Q: What does r2SCAN+rVV10 give for a (112) slab of In4AsSe3 (I4/mmm)?
A: The work function is 4.15 eV.

Task: estimate the phonons alone in r2SCAN, at 300 K result for Dy2CuS (Cmcm).
Answer: electron MFP at 300 K (r²SCAN, incl. SOC correction if any) 5.9 nm and phonon-limited electrical resistivity at 300 K 36.46 micro-ohm cm

Q: What does G₀W₀@r2SCAN give for ScGe2 (scandium digermanide) (Cmcm)?
A: The G0W0 electron lifetime at 2 eV is 12.8 fs, the G₀W₀ IMFP for 2 eV electrons is 6.0 nm, the G₀W₀ IMFP for 5 eV electrons is 0.9 nm, the hot-hole lifetime at 2 eV (G0W0) is 6.2 fs and the G0W0 hole inelastic mean free path at 2 eV is 4.0 nm.

Q: What does r2SCAN+rVV10 give for a (010) slab of NiVTe2 (Pmna)?
A: The work function is 4.68 eV.

Q: What does DFT-r2SCAN give for TmCoSi2 (Cmcm)?
A: The bandwidth of hyperbolic dispersion is 0.00 eV, the C*_ab is 3, the CIE 1976 lightness (L*) is 69, the color coordinate a* is 3, the CIE b* is 0.0 and the lowest principal plasma energy is 2.84 eV.

Q: What does r2SCAN+D4 give for wurtzite-derived Zn3WN4?
A: The volumetric mass density is 7.48 g/cm^3 and the ΔE vs. competing phases is -180 meV atom⁻¹.

Q: What does DFT-r2SCAN give for Mn2Fe3Al4 (I4/mmm)?
A: The maximum on-site magnetic moment is 2.93 μ_B, the saturation magnetization is 0.00 T, the abs((N_↑ − N_↓)/(N_↑ + N_↓)) at E_F is 0.00 % and the FM stabilisation energy against the most favourable competing order is -93 meV per magnetic atom.

Q: What does DFT-r2SCAN give for a (110) slab of ullmannite-type BiIrTe?
A: The surface energy is 1.15 J/m^2.

Q: What does PET-MAD, in a cluster expansion on structures that the potential relaxed and DFT didn't give for LaPdCuSi2 (I-4m2) (pair: Cu Pd) (remark: not scaled to DFT)?
A: The proportion of anti-site defects at 1000 K (MLIP-based CE, DFT-scaled) is 50 % and the chemical ordering energy from a cluster expansion fitted to a machine-learning potential and rescaled to DFT is -3 meV atom⁻¹.

Q: What does r2SCAN, intrinsic part, bands filled at 300 K give for In3SbTe2 (IST) (Immm)?
A: The r2SCAN spin Hall conductivity with spin polarization parallel to the spin current is 36 ħ/e S/cm and the spin Hall conductivity σ_SH from the r2SCAN meta-GGA is 86 ħ/e S/cm.

Task: estimate the DFT-r2SCAN result for a (10-11) slab of CoCu3Al6 (P3m1) (spin polarization neglected).
Answer: surface energy 1.54 J/m^2

Task: estimate the r2SCAN+rVV10 result for Sm2InGe2 (P4/mbm).
Answer: intermediate principal plasma energy normalized to the largest 0.81, solar absorptivity of a planar surface 45 %, luminous transmittance in daylight (10 nm film) 19 %, localised surface plasmon Q factor (−ε_1/ε_2) for 633 nm light 0.00, reflectance (633 nm) 56 % and absolute reflectance anisotropy between polarizations at 633 nm 3 points

Q: What does DFT-HSE06 give for scheelite-type NaSmMo2O8 (I-4) (remark: 4f moments left out)?
A: The net magnetization is 0.00 μB per atom.

Q: What does DFT-r2SCAN give for Sr2NiSi (R3m)?
A: The V/N is 30.5 Å³ per atom.

Task: estimate the DFT-r2SCAN result for palmierite-type barium phosphate.
Answer: net magnetization 0.00 μB per atom

Q: What does r2SCAN+rVV10 give for MgAs2 (C2/m)?
A: The volumetric mass density is 4.70 g/cm^3, the ΔE vs. competing phases is 348 meV atom⁻¹, the E_coh per atom is 2.76 eV per atom and the electronic DOS g(E_F) is 0.31 per eV per atom.

Q: What does r2SCANh give for Ba3V2O8 (barium orthovanadate) (R-3m)?
A: The net magnetization is 0.00 μB per atom.

Task: estimate the DFT-HSE06 result for CuGaSnS4 (Imma).
Answer: calculated electronic band gap 1.46 eV

Q: What does DFT-r2SCAN give for a (10-11) slab of Sc5MgIn3 (P63/mcm) (remark: perhaps lowered by a distortion)?
A: The surface energy is 1.31 J/m^2.

Task: estimate the DFT-r2SCAN result for delafossite copper gallium oxide.
Answer: r2SCAN electronic dielectric constant 5.47

Task: estimate the AMSET without the carriers' screening of phonons (r2SCAN's bands fitted to HSE06's, with spin-orbit coupling) result for Ag2GeS3 (Cmc21).
Answer: p-type carrier mobility at 600 K computed with AMSET 7 cm2/V·s, p-type PF_max (AMSET, 600 K) 5.9 μW/(cm K²), p-type Seebeck coefficient S (10¹⁹ cm⁻³, 600 K, AMSET) 438 μV K⁻¹, peak p-type ZT at 600 K with an assumed lattice thermal conductivity 0.29, hole mobility μ_h at 600 K along the second-highest-mobility axis (AMSET) 6 cm2/V·s and inverse hole lifetime due to polar phonons in the impurity-free crystal at 600 K 185.6 per ps

Q: What does DFT-r2SCAN give for a (111) slab of Rh (rhodium) (Fm-3m)?
A: The surface energy is 2.27 J/m^2.

Task: estimate the DFT-r2SCAN result for Y5Ga2O2 (Imma).
Answer: E_form -1.69 eV per atom

Q: What does Boltzmann equation in r2SCAN give for gamma-Sr2GeSe4?
A: The r2SCAN coherence fraction κ_C/(κ_P + κ_C) at 300 K is 36.82 %, the ratio of maximum to minimum directional lattice thermal conductivity at 300 K from the Boltzmann transport equation with the r2SCAN functional is 1.15, the worst-direction phonon thermal conductivity k_ph at 300 K (Boltzmann transport, r2SCAN) is 0.45 W/mK, the average frequency-normalised phonon broadening at 300 K at the r2SCAN level is 5.4 % and the BTE-calculated mean phonon thermal conductivity κ_ph at 300 K using the r²SCAN functional is 0.48 W/mK.